## Pd5Ni4 [Immm], no spin
DFT-r2SCAN results
calculated band gap: 0.00 eV

## He [Im$\bar{3}$m]
DFT (LDA) results
mean electron mass: 1.04 m_e

## AsCu$_3$S$_3$Se [Cm], -2.25% (010) biaxial strain
DFT-r2SCAN results
longest distance from S to its first shell of neighbours: 2.297 Å
strain normal to the (010) plane: 2.026 %

## CoCuS$_2$Y$_4$ [Amm2], +3% (001) biaxial strain
PBEsol+DMFT results
calculated band gap: 0.00 eV

## Nb$_2$Pb$_4$Sb$_4$TaV [I4mm]
MGGAC results
net moment: 0.18 μB/atom

## Ti4Ir2Si3Ge [Amm2]
DFT-PBEsol results
energy of formation: -0.90 eV/atom

## CrHf$_6$Mn$_8$V [I4/mmm], same cell size and shape as Ti$_6$VCrMn$_8$
DFT-r2SCAN results
remark: doubtful
net moment: 0.17 μB/atom

## CoRhW$_2$ [P1], P1 ordering, 50% unlike pairs
DFT-PBEsol results
density of states within about 0.4 eV of the Fermi level: 0.819 states/eV per atom

## AsLaPd$_2$Sb [P4/nmm]
DFT-PBEsol results
energy of formation: -0.97 eV/atom

## C10H8Br2Cl2As2Pt [P-1]
DFT-r2SCAN results
calculated band gap: 1.13 eV

## InNiSn [F$\bar{4}$3m]
LAK results
volume: 20.8 Å³/atom

## Cu4InSn2Sb [Pmm2]
N12 results
volume: 17.8 Å³/atom